Simulation summary

Ti2GaAl (P4/mmm) (+0.75% biaxial strain in the (001) plane) was studied in DFT-LDA, where its electronic DOS in a window of about ±0.2 eV centered on the Fermi energy equals 0.761 states/eV per atom, its E(ε) − E(0) equals 1.136 meV/atom and its avg. in-plane stress (+ = tension) equals 1.508 GPa.
platinum mercury lead silicide (Pt₁₀HgPbSi₂) (Pmmm) (-1% biaxial strain in the (100) plane) was studied in GGA-PBEsol, where its mean atomic volume equals 15.9 Å3/atom.
sodium lithium niobium oxide (NaLiNb<sub>2</sub>O<sub>6</sub>) (R3) (at 2 GPa) was studied in GLLB-SC, where its electron effective mass m* equals 1.71 m₀.
Within PBE+D3(BJ), ordered WSe<sub>1.5</sub>Te<sub>0.5</sub> (Imm2) is found to have a formation energy per atom of -0.42 eV atom⁻¹.